Simulation summary

Calculations on the lanthanum nickel oxide LaNiO3 [R-3c, No. 167] with r²SCAN yield a ΔE for O2 release of 3.31 eV per molecule and a weight fraction released as O2 in the first step of 1.6 %.

Calculations on the barium iridium oxide Ba3IrO6 [C2/m, No. 12] with r²SCAN yield a ΔE for O2 release of 3.30 eV per molecule and a weight fraction released as O2 in the first step of 2.3 %.